Sb4SeTe5, neutral Sb-on-Te antisite (site 1 of 3) in a sheet, 20-atom cell, from the pure elements; r²SCAN+rVV10 (remark: doubtful: it includes the strain energy of another functional's geometry); energy of formation: 0.90 eV